Simulation summary

Calculations on La4Ag3Cu (P4/mmm) with PET-OMAD-S (machine-learned potential) yield a Hill shear modulus of 10.76 GPa, a Young's modulus E in the Hill approximation of 30.37 GPa, an elastic constant C11 of 62.79 GPa, an elastic constant C12 of 54.21 GPa, an elastic constant C13 of 54.03 GPa and an elastic constant C33 of 63.49 GPa.
With r²SCAN, we obtain for NbRu₃ (I4/mmm) a density of states within about 0.4 eV of the Fermi energy of 1.024 states/eV per atom.
With PBEsol, we obtain for a TiMn₂Ga₃(1 0 0) slab (Cmmm) (3.8-Å-thick slab) (remark: doubtful) a total magnetic moment per atom of 0.66 μB per atom.
Calculations on Ca₄Ag₄BiSb₃ (Pm) with TM (remark: doubtful: it includes the strain energy of another functional's geometry) yield a ΔE_mix vs. Pnma CaAgSb and Pnma CaAgBi of 1.892 meV/atom.
Calculations on a Mg₄La₂PtCu(0 1 0) slab (Amm2) (4.3-Å-thick slab) with mBEEF (remark: doubtful: it includes the strain energy of another functional's geometry) yield a γ_surf of 0.88 J/m².
With r²SCAN, we obtain for a neutral Sr-on-Ca antisite in Sr2Ca6IrPd (Fm-3m) (40-atom cell) a mean outward NN displacement Δr around the defect of 0.080 Å and a maximum displacement of a host atom from its unrelaxed position of 0.102 Å.
With r2SCAN+D3(BJ), we obtain for a neutral missing S atom (v_S) (site 4 of 7) in TaW₃S₇Te (P1) (simulation box of 24 atoms) a density of states within about 0.4 eV of the Fermi energy of 0.165 states/eV per atom.
Calculations on a neutral native Mg interstitial (Mgᵢ) in Mg₄Au₂In (R-3m) (28-atom supercell, elemental reference states) with LDA (remark: doubtful: it includes the strain energy of another functional's geometry) yield a formation energy E_f of -0.28 eV.